DFT results

adsorption of Mo(CO)6 on bare hexagonal La2O3(0001), molecularly adsorbed at 0.83 per nm² by r2SCAN+rVV10 (remark: a bond of the surface opens) -> length of the shortest adsorbate-to-surface O-La bond 2.53 Å, length of the shortest adsorbate-to-surface C-La bond 3.06 Å, length of the shortest adsorbate-to-surface C-O bond 1.25 Å, largest change in Mo-C bond length on adsorption 0.208 Å, largest change in C-O bond length on adsorption 0.206 Å